Crystal & System & Method & Remark & Transition level above valence band of GaN (+2/+1) [eV] & Transition level above valence band of GaN (+1/0) [eV] \\
\hline
N vacancy with added OH near the interface of Si3N4 on the polar faces of GaN & 1.4 Å deep in GaN, interface 1, Ga-face (0001) GaN/Si$_{3}$N$_{4}$ & TASK & one site in one model; a metastable level in HSE06; the passivant doesn't stay bonded at the defect; includes a wider rearrangement of the stack; the same calculation in HSE06 missed its lab check & 2.63 & 0.12 \\